Simulation summary

At the HSE level, LiIn2N2 (space group P63/mmc) shows a computed band gap of 0.62 eV.
According to r²SCAN, Zr8Al5N4 (space group P6_3/m, hexagonal) has a volume of 15.9 Å³/atom.
At the r2SCAN+rVV10 level, NaTl5Ag4S10 (space group I-4, tetragonal) shows a shear modulus of 11 GPa and a Young's modulus of 30 GPa.
At the G0W0 from r2SCAN (with r2SCAN's spin-orbit coupling added) level, RbScO2 (space group P6_3/mmc, hexagonal) shows a computed least direct gap by G0W0 with spin-orbit coupling of 6.45 eV and a computed excess of the least direct gap over the band gap by G0W0 with spin-orbit coupling of 0.48 eV.
At the r²SCAN level, Ti9GeS16 (space group P-3m1, trigonal) shows an energy of formation of -1.43 eV/atom.
At the r²SCAN level, a (10-11)-oriented ordered W1.5Mo1.5Al surface (space group R32, rhombohedral) shows a work function of 4.28 eV.
At the r²SCAN level, BaCuScSe3 (space group Cmcm, orthorhombic) shows a volume of 24.1 Å³/atom.
At the HSE level, potassium ditungstate (K2W2O7) (space group Cmce, orthorhombic) shows a computed least direct gap of 5.49 eV.
At the r²SCAN level, PbSi3C4 (space group P-43m, cubic) shows a binding energy of a hydrogen-like donor of 78.8 meV, an orbital radius of a hydrogen-like donor of 7.4 Å and a static permittivity that screens a point charge of 12.3.
At the r²SCAN level, niobium carbide (NbC) (space group P6_3/mmc, hexagonal) shows a shear modulus of 204 GPa and a Young's modulus of 502 GPa. When NbC (Fm-3m) is measured, the shear modulus is 182 GPa and the Young's modulus is 580 GPa.
At the r2SCAN+rVV10 level, AgS2 (space group Pbcm, orthorhombic) shows a density of 4.19 g/cm³, an energy above competing phases of 130 meV/atom, a cohesive energy of 3.07 eV/atom and a states at Fermi level of 0.41 per eV per atom.
According to r²SCAN, MgHf5N6 (space group C2/m, monoclinic) has a volume of 11.4 Å³/atom.